{"compound": "amorphous multicomponent oxide with In, Ga and Zn cations in a mole ratio of 3:1:1", "system": "In atom (neighbours O at 2.07, 2.09, 2.10, 2.18, 2.20 and 2.55 Å; nearest metal In at 3.01 Å; 2.95 Å from the defect) at interstitial H (charge +1; as a hydroxyl; nearest metals In at 2.4 Å, Zn at 2.6 Å, In at 2.6 Å, In at 2.9 Å and Ga at 3.0 Å)", "method": "HSE06 ΔSCF on r2SCAN geometries", "remark": "not checked against measurements; a learned potential made the glass; without the cell's charged background, about 0.2 eV higher per unit of positive charge", "core-level In 3d binding-energy shift (relative to its element's mean in the defect-free film) [eV]": -0.13}
{"compound": "amorphous In-Ga-Zn oxide (In:Ga:Zn = 1:2:1)", "system": "In atom (with a share of the trapped electrons; neighbours O at 2.07, 2.16 and 2.23 Å; nearest metal Ga at 2.64 Å; 1.25 Å from the defect) at an O vacancy (charge 0; the missing O was bonded to 1 In, 1 Ga and 1 Zn; nearest metals In at 1.3 Å, Ga at 1.7 Å, Zn at 3.2 Å, In at 3.4 Å and Zn at 3.5 Å)", "method": "r2SCAN ΔSCF", "remark": "not checked against measurements; a learned potential made the glass; includes a lasting rearrangement of the glass", "core-level In 3d binding-energy shift (relative to its element's mean in the defect-free film) [eV]": 0.23}
{"compound": "amorphous multicomponent oxide with In, Ga and Zn cations in a mole ratio of 3:2:1", "system": "In atom (with a share of the trapped electrons; neighbours O at 2.15, 2.25 and 2.32 Å; nearest metal Ga at 2.67 Å; 3.34 Å from the defect) at interstitial H (charge -1; as a hydroxyl; nearest metals Ga at 2.4 Å, Ga at 2.5 Å, In at 2.6 Å, In at 2.9 Å and Ga at 3.3 Å)", "method": "r2SCAN ΔSCF", "remark": "not checked against measurements; a learned potential made the glass; metals trap two of the electrons, and in HSE06 such forms are almost never as stable as charge +1; without the cell's charged background, about 0.2 eV higher per unit of positive charge", "core-level In 3d binding-energy shift (relative to its element's mean in the defect-free film) [eV]": -0.29}
{"compound": "amorphous multicomponent oxide with In, Ga and Zn cations in a mole ratio of 4:1:1", "system": "In atom (neighbours O at 2.09, 2.17, 2.18, 2.20, 2.24 and 2.30 Å; nearest metal Ga at 3.13 Å), sample 5, generated by quenching, no defect introduced", "method": "r2SCAN ΔSCF", "remark": "not checked against measurements; a learned potential made the glass", "core-level In 3d binding-energy shift (relative to its element's mean in the defect-free film) [eV]": 0.09}
{"compound": "amorphous In-Ga oxide (In:Ga = 2:1)", "system": "In atom (neighbours O at 2.06, 2.13, 2.13, 2.18, 2.22 and 2.30 Å; nearest metal In at 3.16 Å), defect-free, quenched sample 7", "method": "HSE06 ΔSCF on r2SCAN geometries", "remark": "not checked against measurements; a learned potential made the glass", "core-level In 3d binding-energy shift (relative to its element's mean in the defect-free film) [eV]": -0.29}
{"compound": "amorphous In-Ga oxide (In:Ga = 1:2)", "system": "In atom (neighbours O at 2.05, 2.06, 2.10, 2.18 and 2.27 Å; nearest metal Ga at 3.25 Å; 2.58 Å from the defect) at interstitial H (charge +1; as a hydroxyl; nearest metals Ga at 2.4 Å, In at 2.6 Å, Ga at 3.1 Å, Ga at 3.2 Å and In at 3.2 Å)", "method": "LAK ΔSCF on r2SCAN geometries", "remark": "not checked against measurements; a learned potential made the glass; includes a lasting rearrangement of the glass; without the cell's charged background, about 0.2 eV higher per unit of positive charge", "core-level In 3d binding-energy shift (relative to its element's mean in the defect-free film) [eV]": 0.26}
{"compound": "a-SiO2/a-InGaZnO4 stack", "system": "In atom (bonded to 5 O at 2.06 to 2.31 Å; 2.4 Å from the defect's centre; 4.5 Å into the amorphous InGaZnO4 from the interface) at C on O's site with added H (charge +7; 4.5 Å into the amorphous InGaZnO4 from the interface) in a stack", "method": "HSE06 ΔSCF", "remark": "atoms' shifts narrowly missed their lab check; one small model of the interface; includes a wider rearrangement of the stack; an unsure alignment; atoms move off their sites", "core-level In 3d binding-energy shift (relative to the mean line inside the amorphous InGaZnO4 without the defect) [eV]": 1.09}
{"compound": "amorphous multicomponent oxide with In, Ga and Zn cations in a mole ratio of 2:3:1", "system": "In atom (neighbours O at 2.09, 2.09, 2.11, 2.15, 2.23 and 2.61 Å; nearest metal Ga at 3.23 Å), sample 7, generated by quenching, no defect introduced", "method": "r2SCAN ΔSCF", "remark": "not checked against measurements; a learned potential made the glass", "core-level In 3d binding-energy shift (relative to its element's mean in the defect-free film) [eV]": -0.25}
{"compound": "amorphous In-Zn oxide (In:Zn = 2:1)", "system": "In atom (with a share of the trapped electrons; neighbours O at 2.11, 2.14, 2.17 and 2.19 Å; nearest metal In at 2.92 Å; 4.39 Å from the defect) at interstitial H (charge -1; as a hydroxyl; nearest metals Zn at 2.5 Å, Zn at 2.6 Å, Zn at 2.6 Å, In at 2.7 Å and In at 2.8 Å)", "method": "HSE06 ΔSCF on r2SCAN geometries", "remark": "not checked against measurements; a learned potential made the glass; it may ionize in a larger cell; metals trap two of the electrons, and in HSE06 such forms are almost never as stable as charge +1; without the cell's charged background, about 0.2 eV higher per unit of positive charge", "core-level In 3d binding-energy shift (relative to its element's mean in the defect-free film) [eV]": -0.21}
{"compound": "amorphous multicomponent oxide with In, Ga and Zn cations in a mole ratio of 2:1:2", "system": "In atom (neighbours O at 2.09, 2.12, 2.18 and 2.18 Å; H at 1.81 Å; nearest metal Zn at 2.87 Å; 1.81 Å from the defect) at interstitial H (charge -1; as H on metal; nearest metals In at 1.8 Å, Zn at 1.9 Å, Ga at 2.7 Å, Zn at 2.8 Å and In at 3.6 Å)", "method": "HSE06 ΔSCF on r2SCAN geometries", "remark": "not checked against measurements; a learned potential made the glass; usually not the lowest form at this charge; includes a lasting rearrangement of the glass; without the cell's charged background, about 0.2 eV higher per unit of positive charge", "core-level In 3d binding-energy shift (relative to its element's mean in the defect-free film) [eV]": 0.09}
{"compound": "amorphous multicomponent oxide with In, Ga and Zn cations in a mole ratio of 10:1:1", "system": "In atom (with a share of the trapped electrons; neighbours O at 2.06, 2.14, 2.15 and 2.45 Å; nearest metal In at 2.85 Å; 2.05 Å from the defect) at an O vacancy (charge 0; the missing O was bonded to 3 In and 1 Zn; nearest metals In at 2.1 Å, In at 2.1 Å, Zn at 2.6 Å, In at 2.9 Å and Zn at 3.7 Å)", "method": "r2SCAN ΔSCF", "remark": "not checked against measurements; a learned potential made the glass", "core-level In 3d binding-energy shift (relative to its element's mean in the defect-free film) [eV]": -0.27}
{"compound": "amorphous In2O3", "system": "In atom (neighbours O at 2.16, 2.18, 2.19, 2.25, 2.29 and 2.46 Å; H at 2.11 Å; nearest metal In at 3.15 Å; 2.11 Å from the defect) at interstitial H (charge -1; as H on metal; nearest metals In at 2.1 Å, In at 2.2 Å, In at 2.4 Å, In at 2.5 Å and In at 3.2 Å)", "method": "HSE06 ΔSCF on r2SCAN geometries", "remark": "not checked against measurements; a learned potential made the glass; usually not the lowest form at this charge; includes a lasting rearrangement of the glass; without the cell's charged background, about 0.2 eV higher per unit of positive charge", "core-level In 3d binding-energy shift (relative to its element's mean in the defect-free film) [eV]": 0.16}